Calculated properties

Cu2GeSSe2 in Cmc21, No. 36 | PET-OMat-S (machine-learned potential) (remark: without LO-TO splitting) | highest zone-center phonon: 299 cm-1
Ta2Nb2CN in P3m1 | PET-MAD-S 1.6 (machine-learned potential) (remark: without LO-TO splitting) | highest zone-center phonon: 596 cm-1
HfTi2MoN4 in P-3m1, No. 164 | PBEsol (remark: without LO-TO splitting) | highest zone-center phonon: 567 cm-1
Pt7AlGe2 in I4/mmm, No. 139 | PBEsol (remark: without LO-TO splitting) | highest zone-center phonon: 255 cm-1
ZrCo4P2 in P42/mnm | PET-OMat-S (machine-learned potential) (remark: without LO-TO splitting) | highest zone-center phonon: 398 cm-1
PdPtGe in P4/nmm | PET-OMAD-S (machine-learned potential) (remark: without LO-TO splitting) | highest zone-center phonon: 277 cm-1
GaAl4P2Sb3 in Cm | PBEsol (remark: without LO-TO splitting) | highest zone-center phonon: 407 cm-1
CsK2Au2 in Cmc21, No. 36 | PET-MAD-S 1.6 (machine-learned potential) (remark: without LO-TO splitting) | highest zone-center phonon: 134 cm-1
HgZn2S2Te in Imm2, No. 44 | PET-MAD-S 1.6 (machine-learned potential) (remark: without LO-TO splitting) | highest zone-center phonon: 303 cm-1
Co3PtPd2 in C2/m, No. 12 | EAM (force field) (remark: without LO-TO splitting) | highest zone-center phonon: 264 cm-1
Cd2Zn2Se3Te in R3m | SevenNet-0 (machine-learned potential) (remark: without LO-TO splitting) | highest zone-center phonon: 195 cm-1
Sr2AgGe2 in C2/m, No. 12 | MACE-MPA-0 (machine-learned potential) (remark: without LO-TO splitting) | highest zone-center phonon: 209 cm-1
ScZrIn in I4mm, No. 107 | MACE-MPA-0 (machine-learned potential) (remark: doubtful: it relaxed to a cell whose proportions differ from the given one's by over 8%; without LO-TO splitting) | highest zone-center phonon: 180 cm-1
Ta5Cr in C2/m, No. 12 | MACE-MPA-0 (machine-learned potential) (remark: without LO-TO splitting) | highest zone-center phonon: 212 cm-1
SrMg2CrN4 in Pmn21, No. 31 | SevenNet-0 (machine-learned potential) (remark: without LO-TO splitting) | highest zone-center phonon: 827 cm-1
Ca2Pt2Sn in Immm, No. 71 | PET-MAD-S 1.6 (machine-learned potential) (remark: without LO-TO splitting) | highest zone-center phonon: 204 cm-1